Calculated properties

compound & symmetry & functional & EFG V$_{zz}$ (Sr) [×10²¹ V/m²] & asymmetry parameter of the electric field gradient at Sr & modulus of the strontium nuclear quadrupole coupling e²Qq/h [MHz] & highest zero-field quadrupole resonance frequency of the Sr nuclei [MHz] & EFG V$_{zz}$ (Cu) [×10²¹ V/m²] & asymmetry parameter of the electric field gradient at Cu \\
\hline
Sr2Cu2ZnO2S2 & I4/mmm & r2SCAN meta-GGA & -0.018 & 0.00 & 0.129 & 0.022 & 0.64 & 0.00 \\